DFT results

Crystal; Symmetry; Theory; Remark; E_form [eV per atom]
BeZnTe2; P3m1; PET-OMat-S (machine-learned potential); -; -0.39
tetragonal MgZnS2; I-42d, no. 122; WC; doubtful: it includes the strain energy of another functional's geometry; -1.13